crystal  symmetry  theory  result
cubic Cs2NaSmBr6  Fm-3m  r²SCAN+rVV10  ΔEf -2.09 eV/atom
monoclinic Ta2Nb5Mo4  C2/m  r²SCAN  hyperbolic bandwidth 0.00 eV; mean interband ε″ (800–2500 nm) 36
cubic CuFeF6  Fm-3m  r²SCAN+U  me* 1.50 m0
rhombohedral Sc2Co3Ir  R-3m  r²SCAN  Fermi-level density of states 0.73 per eV per atom